Computed values

* a-InGaZnO (In:Ga:Zn = 2:2:1), Zn atom (bonded to 4 O at 1.90 to 2.13 Å), defect-free, melt-quenched sample 5: r2SCAN with semicore states (remark: such values missed their lab check; a learned potential made the glass) nuclear quadrupole coupling constant C_Q of ⁶⁷Zn -35.7 MHz
* zinc-blende BP, As(i) center, net charge -1 e: r2SCAN d(As–P) for the 2nd closest P atom 2.53 Å, As–P stretching force constant for the 2nd nearest P atom 4.3 eV/Å², interatomic distance r(As–P) to the 3rd closest P atom 2.57 Å, k_stretch(As–P) for the 3rd nearest P 4.3 eV/Å²
* clean Si(001)-2×1, with one P atom in the nearest like top site that isn't bonded to the site, reaction Si2H6(g) → Si2H5* + H* (dissociative adsorption) at the two atoms of one dimer (bare Si and bare Si), 2.36 nm² cell: rev-vdW-DF2//r2SCAN+rVV10 (remark: r2SCAN+rVV10 missed its lab check on barriers) forward reaction barrier from the adsorbed state 0.31 eV, transition state energy with respect to the isolated reactants -0.31 eV, energy barrier of the reverse step 2.06 eV, overall energy barrier (largest rise from any state to a later one) 0.31 eV
* amorphous TiO2 with 4.1 OH per 100 Å² of surface, reaction O-H* + MoCl5 → O-MoCl4* + HCl at a full inhibitor layer of bis(dimethylamino)dimethylsilane (bound by SiMe2(NMe2)2 + H* → SiC4H12N* + C2H7N; 2.0 per nm²), less one molecule per cell,, 1.46 nm² of surface per supercell: HSE06-D3(BJ)//r2SCAN+rVV10 (remark: not checked against measurements; one patch of a glass that a learned potential made) TS energy relative to separated reactants -0.61 eV, transition-state energy relative to the adsorbed state 1.04 eV, TS energy on the inhibited surface relative to that on the uninhibited surface, each at its best site 0.51 eV, reaction energy from the separated reactants to the adsorbed products -1.63 eV, overall reaction energy, separated reactants to separated products -1.22 eV
* amorphous Ga2O3, O atom (bonded to 3 Ga at 1.82 to 1.95 Å) (the higher in coupling of 2 such), defect-free, quenched sample 2: LAK on r2SCAN geometries (remark: such values missed their lab check; a learned potential made the glass) C_Q (e²qQ/h) of ¹⁷O 5.39 MHz
* gas-phase reaction SnI4 + H2O → SnI3(OH) + HI: ωB97M(2)//PBE0-D3(BJ) (remark: not checked against measurements) reaction enthalpy change, ΔH_rxn (298 K) 84.3 kJ mol⁻¹
* gas-phase dissociative ionization e⁻ + BMe2(iPr) → BMe(iPr)⁺ + CH3 + 2 e⁻: PBE0-D3(BJ)//ωB97X-D3(BJ) (remark: not checked against measurements) thermodynamic energy threshold E_thr at 0 K 10.17 eV
* surface reaction SiH2N(C(CH3)(NCH3))(CH3)(ads) → SiHN(C(CH3)(NCH3))(CH3)(ads) + H(ads) on RhSi(011) (MnP structure, Si termination, b < a < c): RPBE//rev-vdW-DF2 (remark: not checked against measurements) reaction energy at infinite separation of the adsorbed species -0.16 eV
* V_O with 2 added F near the a-Al2O3/a-InGaZnO4 interface, 0.4 Å into the a-Al2O3 from interface 2: r2SCAN (remark: one site in one model; includes a wider rearrangement of the stack; an unsure charge correction; a lower structure may be missing; not checked against measurements) binding energy (positive if bound) relative to 2 separate atoms of interstitial F 4.2 Å into the amorphous Al2O3, Fermi level at the VBM of amorphous InGaZnO4 2.07 eV, binding energy relative to 2 separated F interstitials 4.2 Å deep in amorphous Al2O3 (positive for binding), with the Fermi level at the a-InGaZnO4 midgap 2.07 eV, E_bind (>0 if bound) with respect to 2 separate F_i at 4.2 Å inside a-Al2O3, E_F at the a-InGaZnO4 conduction-band minimum 2.07 eV
* GaSb, Na(i) center, μ_i = μ_i(pure element) for every species: r2SCAN+rVV10 with HSE06 band edges (remark: an unsure finite-size correction; a lower state may be missing; not checked against measurements) formation energy with the Fermi level at midgap 0.04 eV, energetically most favorable charge state, Fermi level halfway between VBM and CBM 1 e
* a-In-Ga-O (In:Ga = 1:2) containing an H_i defect, H bound to In/Ga at 1.77/1.94 Å, q = -1, no O closer to H than the one at 2.34 Å: r2SCAN (remark: a learned potential made the glass; this method's wavenumbers just missed their lab check) highest harmonic vibrational frequency of H 1717 1/cm, Q_B(H) -0.41 e
* a-MoO3 surface (4.1 OH nm⁻²) representing the native oxide of molybdenum, reaction O-[C3H9Si]* + Hf(NMe2)4 → O-Hf(NMe2)3* + [C3H9Si]NMe2 (Hf(NMe2)4 = tetrakis(dimethylamido)hafnium) at a full inhibitor layer of (dimethylamino)trimethylsilane (bound by SiMe3(NMe2) + H* → SiC3H9* + C2H7N; 2.7 per nm²), 1.46 nm² of surface per supercell: rev-vdW-DF2//r2SCAN+rVV10 (remark: not checked against measurements; a structure isn't fully relaxed; from a constrained structure, not a true saddle; one patch of a glass that a learned potential made) TS energy relative to separated reactants 1.58 eV, transition-state energy relative to the adsorbed state 2.26 eV
* GaN (#186), Mg_i at the mixed-type threading dislocation (b = a+c), b = 1/3⟨11-23⟩, line direction [0001], slip plane (1-100), lowest-energy core found, one defect every 10.4 Å along the line: HSE06 on r2SCAN geometries (remark: not checked against measurements) ground-state charge of the core-segregated defect with E_F at the middle of the band gap 0.00 e, most stable charge state in the bulk with the Fermi level at mid-gap 2 e, charge transition level ε(+2/0) at the dislocation core, relative to the bulk VBM 1.48 eV
* the gas-phase dissociative electron attachment e⁻ + RhCl(PF3) → RhCl⁻ + PF3: CCSD(T)//ωB97X-D3(BJ) (remark: not checked against measurements; a ground state's spin is unsure) thermodynamic energy threshold E_thr at 0 K 0.32 eV
* the reaction AlFI* → AlF* + I* on Al/Ni-terminated NiAl(110): rev-vdW-DF2 d(Al–I) at the transition state for the bond being cleaved 2.88 Å, absolute value of the transition-state imaginary frequency, frozen slab 24 1/cm, Bader charge on the adsorbate in the transition state (net) 0.32 e, zero-point energy correction to the forward activation energy -0.01 eV
* bilayer of WSSe (Se-W-S from the bottom) on WSe2 sliding from AbA BcB to AbA CaC stacking, atomic planes listed from the bottom, A/B/C for anions, layers strained to share one in-plane unit cell: LDA (remark: not checked against measurements) cell parameter a 3.220 Å, change in the electrostatic potential step (top vacuum minus bottom vacuum) 115.4 mV, 2D ferroelectric polarization (half the magnitude of the out-of-plane dipole change per area on switching) 0.511 pC/m, activation energy for sliding away from AbA CaC stacking 17.53 meV per unit cell, activation energy per unit area for sliding away from the AbA CaC registry 1.953 meV Å⁻², sliding barrier (out of AbA BcB stacking) 17.05 meV per unit cell
* a-HfO2 functionalized with OH at 6.7 groups/nm², F atom (bonded to B, and to Hf of the surface) of intact adsorbed BF3, adsorption density 0.84 nm⁻²: PBEsol ΔSCF on r2SCAN+rVV10 geometries (remark: not checked against measurements; one small patch, and a learned potential made the glass; a bond of the surface opens) F 1s XPS chemical shift referenced to the F atom bonded to B in the free BF3 molecule -4.14 eV
* non-crystalline Al2O3 carrying 7.2 fluorine atoms per nm² of surface, surface Al atom (bonded to 3 O and F; 1.7 Å below the adsorbate-free surface's top heavy atom) beside reacted InMe3 (split into C2H6In (on F) and CH3 (on Al)), adsorption density 0.90 nm⁻²: PBEsol ΔSCF on r2SCAN+rVV10 geometries (remark: its lab check passed, but had no case like this; one small patch, and a learned potential made the glass; the surface is metastable, as it has a lower form; other products may be lower) Al 2p3/2 relative binding energy (substrate line set to zero) -0.61 eV
* zinc-blende Ge0.5Si0.5 (#216), Mn(Ge) center, 1×10²⁰ neutral defects per cm³, each with 3 unpaired electrons, host modeled as ordered: PBEsol (partly with r2SCAN force constants) + T-matrix and Boltzmann transport (remark: the same calculation in r2SCAN missed its lab check; leaves out scattering by the defect's spin or reorientation; rough, as its electronic state depends on the k-points; the real, disordered material conducts heat much less well) mean defect scattering rate of 0.5 THz phonons 0.86 ns⁻¹, mean defect scattering rate of 1 THz phonons 48 ns⁻¹, mean defect scattering rate of 1.5 THz phonons 300 ns⁻¹, mean defect scattering rate of 2 THz phonons 72 ns⁻¹, mean defect scattering rate of 3 THz phonons 83 ns⁻¹, mean defect scattering rate of 4 THz phonons 77 ns⁻¹
* dried amorphous SiO2, with strained, exposed Si and 1.4 free OH per nm², MoO2Cl2 adsorbed on a full inhibitor layer of (dimethylamino)trimethylsilane (bound by SiMe3(NMe2) → SiC3H9* + C2H6N*; 0.7 per nm²), 1.45 nm² cell: optB88-vdW//r2SCAN+rVV10 (remark: not checked against measurements; one patch of a glass that a learned potential made; the slab has a lower form) energy of molecular adsorption, with negative values meaning bound -1.00 eV
* one He atom + pristine 1L-WS2 (1H phase, no substrate), at the bottom of the physisorption potential well: HSE06-D3(BJ) on r2SCAN+rVV10 geometries computed E_LUMO − E_HOMO at Γ (81 sheet atoms per periodic cell) 2.32 eV
* wurtzite CdS (#186), Cu(Cd) center: r2SCAN+rVV10 no. of unpaired electrons for defect charge 0 1, no. of unpaired electrons for defect charge -1 0.0
* gaseous GeH(SiH3), name: hydrido(silyl)germanium: ωB97M-V//ωB97X-D3(BJ) Ge 4p contribution to the orbital from which the electron is removed in vertical ionisation 53 %, Si 3p contribution to the orbital from which the electron is removed in vertical ionisation 19 %, Ge 4s contribution to the orbital from which the electron is removed in vertical ionisation 13 %, H 1s contribution to the orbital from which the electron is removed in vertical ionisation 9 %, weight of the vertical-ionisation hole orbital outside the span of the occupied free-atom shells 4 %, r_rms of the orbital vacated on vertical ionisation 1.9 Å
* aqueous conversion of [Sr(C3H2O4)(H2O)6] (square antiprismatic, singlet, ligand bound by 2 carboxyl O) to [Sr(C3H2O4)(H2O)6] (capped trigonal prismatic, singlet, ligand bound by 1 carboxyl O), ligand, in any protonation state: malonate: PBE0-D3(BJ)/SMD//B3LYP-D4 with no outer waters (remark: not checked against measurements) standard Gibbs energy change (ΔG°, 25 °C) -0.1 kJ mol⁻¹
* splitting of molecularly adsorbed H2 into 2 H adatoms on Co/Si-terminated CoSi2(110): harmonic transition-state theory on rev-vdW-DF2 (remark: this method missed its lab check on barriers) log10 of the forward rate constant in s⁻¹ at 200 °C 12.0, log10 of the forward rate constant in s⁻¹ at 300 °C 12.3, log10 of the forward rate constant in s⁻¹ at 400 °C 12.5, log10 of the reverse rate constant in s⁻¹ at 300 °C, per site at unit coverages 11.4, log10 of the reaction probability per gas-surface collision at 300 °C -0.1
* CoAl (Pm-3m), free-standing 0.8 nm thick (110) film, 4 atomic layers, with 8.9 H atoms/nm² adsorbed in an ordered layer on the top face, 300 K, current along [001]: r2SCAN on rescaled PBEsol geometries (remark: not checked against measurements) width-normalized ballistic conductance at ΔE_F = -0.2 eV 8.64 G₀/nm, width-normalized ballistic conductance at ΔE_F = -0.1 eV 8.35 G₀/nm, width-normalized ballistic conductance at ΔE_F = +0.1 eV 6.17 G₀/nm, width-normalized ballistic conductance at ΔE_F = +0.2 eV 5.71 G₀/nm
* boron at the coincidence-lattice interface between Mo(110) and bcc Ta(110), one solute per 0.63 nm² of interface, lattice-matched at 9:8 surface cells with a 19.5° twist, mismatch strain of 1.1% and 1.1% taken up by Ta: r2SCAN (remark: not checked against measurements; an idealized interface, with no sites tried inside the Ta; an atom of the conductor has entered the other material) E_seg at the most stable segregation site, relative to an interstitial site in bulk Mo (negative if bound) -1.94 eV
* Rh-substituted C54-TiSi2(111) (Si-terminated, one Si → Rh, site depth 3.1 Å), lattice constants ordered a < b < c: rev-vdW-DF2 (remark: this method missed its lab check on pure metals; the clean surface is partly reconstructed) Rh-for-Si substitution energy vs. solid rhodium and silicon 0.23 eV, E_seg (vs. equivalent site 4.4 Å deep, negative when this site is preferred) -0.29 eV
* Si–O bond cleavage in Si(OH)F2-OSiH3 (a cluster model of SiO2) by HF2⁻ in aqueous solution, extra explicit waters: 3, etchant: 1 M, mechanism: associative: ωB97M-V/C-PCM//B3LYP-D4 (remark: this method missed its lab check) Gibbs free energy of association of the separated reactants into the reactant complex at 25 °C 14.7 kJ mol⁻¹, free energy of the Si–F bond-forming transition state TS1 relative to the isolated reactants at 25 °C 29.8 kJ mol⁻¹, free-energy difference at 25 °C (first intermediate, an adduct, minus separated reactants) -5.1 kJ mol⁻¹, ΔG(TS2, Si–F formation + H transfer) vs. separated reactants at 25 °C 29.3 kJ mol⁻¹, ΔG(IM2) relative to isolated reactants (adduct, T = 25 °C) 17.4 kJ mol⁻¹, Gibbs free energy change for forming the third intermediate (adduct) from the isolated reactants at 25 °C -0.7 kJ mol⁻¹
* the gas-phase dissociation ZnHF⁺ → ZnF⁺ + H: ωB97M-V//ωB97X-D3(BJ) (remark: not checked against measurements) dissociation energy (T = 0 K) 0.62 eV
* a-SiC:H (42 at.% H, Si40C44H60), reaction Si-H + NH3 → Si-NH2 + H2 of one molecule with one Si-H bond, at one 1.49 Å bond picked as typical, with the attacked Si bonded to 2 H and 2 C, and the leaving H to 1 Si, at the transition state: r2SCAN+rVV10 (remark: the glass is a bond-switching model) Bader atomic charge Q of the attacked silicon centre 2.78 e, net atomic charge of the leaving H from Bader analysis -0.52 e, Bader charge on the N atom of the molecule -1.52 e, partial charge (Bader) on the transferred H 0.41 e
* Si2N2O (#36), C(N) center, charge -1, atom: N with 3 Si at 1.70 to 1.75 Å, 2.8 Å from the defect: r2SCAN ΔSCF (remark: such values missed their lab check) N 1s core-level binding energy shift from the defect-free crystal -0.94 eV, initial-state N 1s binding-energy shift with respect to the pristine crystal -0.90 eV, core-hole screening component of the nitrogen 1s XPS chemical shift vs. the defect-free crystal -0.04 eV